1. BeSnAsP (Cc), (11-1) surface: r2SCAN (remark: may be polar) specific surface energy 1.03 J m⁻²
2. cubic PbTiO3 (Pm-3m), (100) surface: r2SCAN specific surface energy 0.76 J m⁻²
3. NaAgNO$_3$F (201) surface (P2$_1$2$_1$2$_1$): r2SCAN specific surface energy 0.18 J m⁻²
4. Zn$_3$Be$_3$P$_4$ (211) surface (P$\bar{4}$3m): r2SCAN specific surface energy 0.05 J m⁻²
5. Cr2GeC MAX phase (P63/mmc), (0001) surface: r2SCAN specific surface energy 1.78 J m⁻²
6. monoclinic As$_2$Te$_3$ (201) surface: r2SCAN+rVV10 specific surface energy 0.22 J m⁻²
7. Ga$_4$NiFe$_2$ (101) surface (I4/mmm): r2SCAN specific surface energy 1.46 J m⁻²
8. PbGe$_2$O$_6$ (30$\bar{3}$2) surface (P321): r2SCAN specific surface energy 1.21 J m⁻²